Simulation summary

Task: estimate the r2SCAN result for Ba2NdBiO6 (C2/m).
Answer: electron eff. mass (13° off the (100) normal) 0.43 m0, electron effective mass along b 0.44 m0 and electron effective mass me* at 13° from c 0.45 m0

Task: estimate the r2SCAN result for monoclinic Ac₃PtO₆ (P2/m).
Answer: electron effective mass me* at 5° from c 3.9 m0, electron effective mass along b 6.7 m0 and electron eff. mass (5° off the (100) normal) 16 m0

Task: estimate the r²SCAN+rVV10 result for monoclinic C₄H₁₄CdCl₂N₂O₅S (P2₁).
Answer: E(VB) − E(VB−1) 0.02 eV

Task: estimate the r2SCAN result for K5H3S5O14 (C2/m).
Answer: E_form -1.58 eV atom⁻¹

Task: estimate the r²SCAN+U result for monoclinic TiNbO₄ (P2₁/c).
Answer: elastic tensor component C44 138 GPa, elastic tensor component C55 81.2 GPa, elastic tensor component C66 181 GPa, elastic tensor component C15 10.9 GPa, elastic tensor component C25 -27.3 GPa and elastic tensor component C35 -6.2 GPa

Q: What does r2SCAN give for orthorhombic Sr₂NiRh (Amm2)?
A: The max. atomic-sphere spin moment ms is 0.49 μB.

Task: estimate the r2SCAN result for tetragonal V₄GaSn (P4/mmm).
Answer: V 3d orbital occupancy per atom 4.0, mean energy of the filled vanadium 3d states measured from the Fermi level -1.27 eV, Ga 4s orbital occupancy per atom 1.2, mean energy of the filled gallium 4s states measured from the Fermi level -6.77 eV, Ga 4p orbital occupancy per atom 2.5 and mean energy of the filled gallium 4p states measured from the Fermi level -2.72 eV

Task: estimate the r2SCAN result for orthorhombic HfZr₂NiIr₂Al₃ (Amm2).
Answer: unscreened intraband plasma energy 3.67 eV, minimum unscreened ħω_p over polarizations 1.80 eV, ħω of the lowest plasmon 16.94 eV, solar absorptivity of the opaque material 43 %, visible transmittance T_vis at a film thickness of 10 nm 18 % and hyperbolic bandwidth 0.00 eV

Q: What does r2SCAN give for tetragonal ThAu₂Al₂ (P4/nmm)?
A: The elastic tensor component C11 is 202 GPa, the elastic tensor component C12 is 70.5 GPa, the elastic tensor component C13 is 103 GPa, the elastic tensor component C33 is 175 GPa, the elastic tensor component C44 is 67.2 GPa and the elastic tensor component C66 is 48.7 GPa.

Task: estimate the r²SCAN+rVV10 result for C13H14N2O6S (P-1).
Answer: C 2p orbital occupancy per atom 2.7, centroid of the occupied C 2p PDOS (E_VBM = 0) -4.96 eV, H 1s orbital occupancy per atom 0.6, centroid of the occupied H 1s PDOS (E_VBM = 0) -6.81 eV, O 2p orbital occupancy per atom 4.8 and centroid of the occupied O 2p PDOS (E_VBM = 0) -3.48 eV

Q: What does r2SCAN give for orthorhombic Pt₂FeAl (Pmmn)?
A: The Fe-projected spin moment magnitude from a calculation with spin-orbit coupling is 3.27 μB.

Task: estimate the r²SCAN+U+rVV10 result for Fe2PdCl8 (C2/m).
Answer: cell volume per atom 26.1 A^3/atom

Task: estimate the r2SCAN result for tetragonal ScMgPt₆ (P4/mmm).
Answer: Mg quadrupolar coupling magnitude 0.305 MHz and highest-frequency Mg NQR line 0.091 MHz

Task: estimate the r2SCAN result for monoclinic Y₂W₂C₃ (C2/m).
Answer: unscreened intraband plasma energy 2.91 eV, minimum unscreened ħω_p over polarizations 2.41 eV, ħω of the lowest plasmon 18.78 eV, solar absorptivity of the opaque material 52 %, visible transmittance T_vis at a film thickness of 10 nm 34 % and hyperbolic bandwidth 0.00 eV

Q: What does r2SCAN give for CaSc2O4 (Fd-3m)?
A: The E(VB) − E(VB−1) is 0.00 eV.

Q: What does r²SCAN+rVV10 give for orthorhombic RbAuPo (Pmma)?
A: The CBM effective mass is 0.33 m0.

Q: What does r2SCAN give for triclinic Tl₂Al₂O(PO₄)₂ (P1̄)?
A: The effective mass mn* for electrons 10° away from [110] is 1.1 m0, the electron m* at 18° relative to the a axis is 1.5 m0 and the electron effective mass me* at 11° from the (001) normal is 1.9 m0.

Task: estimate the r²SCAN+rVV10 result for NpSeBr (Pmmn).
Answer: in-plane electron effective mass 3.6 m0, electron DOS effective mass 5.9 m0, effective density of states at the conduction band edge at 300 K 3.6e+20 per cm³, energy of the next same-spin conduction band above the lowest conduction band 0.00 eV, valence-band hole effective mass 3.0 m0 and in-plane mh* 2.0 m0

Task: estimate the r²SCAN+U+rVV10 result for trigonal RbGeVI₆ (P312).
Answer: V magnetic moment 2.05 μB and I magnetic moment -0.03 μB

Q: What does r²SCAN+rVV10 give for Rb6AuI3Cl2 (C2/m)?
A: The Rb 4p orbital occupancy per atom is 6.0, the centroid of the occupied Rb 4p PDOS (E_VBM = 0) is -9.69 eV, the Au 5d orbital occupancy per atom is 10, the centroid of the occupied Au 5d PDOS (E_VBM = 0) is -1.02 eV, the I 5p orbital occupancy per atom is 5.7 and the centroid of the occupied I 5p PDOS (E_VBM = 0) is -0.75 eV.

Q: What does r2SCAN give for trigonal Mg₂Ti₄CN (P3̄m1)?
A: The hyperbolic bandwidth is 0.00 eV and the mean ε2 over 800–2500 nm (interband only, no Drude term) is 26.

Task: estimate the r2SCAN result for hexagonal LaIr₆Ge₆ (P6/mmm).
Answer: La 5d orbital occupancy per atom 2.5, mean energy of the filled lanthanum 5d states measured from the Fermi level -3.70 eV, La 4f orbital occupancy per atom 0.2, mean energy of the filled lanthanum 4f states measured from the Fermi level -2.36 eV, Ir 5d orbital occupancy per atom 8.1 and mean energy of the filled iridium 5d states measured from the Fermi level -3.19 eV

Q: What does r2SCAN give for tetragonal Ag₂PtIn (P4/mmm)?
A: The N(EF) including spin-orbit coupling is 0.35 per eV per atom.

Q: What does r2SCAN give for La6Mg5Sb (Cmmm)?
A: The N(EF) is 0.78 per eV per atom.

Task: estimate the r2SCAN result for orthorhombic MnNi₅ (Amm2) (remark: metallic, and in good metals electrons carry most of the heat).
Answer: Pugh ratio (K/G) 2.28, longitudinal sound velocity 5.86 km s⁻¹, shear sound velocity 3.08 km s⁻¹, average speed of sound 3.45 km s⁻¹, Debye temperature TD 461 K and κL,min 1.4 W m-1 K-1

Q: What does r2SCAN give for tetragonal Fe₂Rh₃Pd (P4/mmm)?
A: The net spin moment is 1.71 μB/atom.

Q: What does r²SCAN+rVV10 give for Rb2HoGaI6 (R-3)?
A: The E_form is -1.38 eV atom⁻¹.

Q: What does r2SCAN give for monoclinic GeSiON₂ (P2₁)?
A: The CBM effective mass is 0.43 m0.

Task: estimate the r2SCAN result for ScZn2Ga (P4/mmm).
Answer: absorptive part of the interband relative permittivity at 0.5 eV 33, absorptive part of the interband relative permittivity at 0.75 eV 23, absorptive part of the interband relative permittivity at 1 eV 22, absorptive part of the interband relative permittivity at 1.25 eV 21, absorptive part of the interband relative permittivity at 1.5 eV 17 and absorptive part of the interband relative permittivity at 2 eV 19

Q: What does r2SCAN give for Y3IrPtIn3 (P-6)?
A: The In 5s orbital occupancy per atom is 1.1, the mean energy of the filled indium 5s states measured from the Fermi level is -5.71 eV, the In 5p orbital occupancy per atom is 2.2 and the mean energy of the filled indium 5p states measured from the Fermi level is -2.45 eV.

Task: estimate the r²SCAN+rVV10 result for tetragonal CsRbYb₂P₂ (P4mm).
Answer: electron DOS effective mass 0.54 m0, effective density of states at the conduction band edge at 300 K 9.8e+18 per cm³, energy of the next conduction band above the lowest one 0.23 eV and E(VB) − E(VB−1) 0.00 eV

Task: estimate the r2SCAN result for hexagonal K₆MgO₄ (P6₃mc).
Answer: elastic tensor component C11 63.3 GPa, elastic tensor component C12 27.1 GPa, elastic tensor component C13 25.2 GPa, elastic tensor component C33 70.1 GPa and elastic tensor component C44 21.9 GPa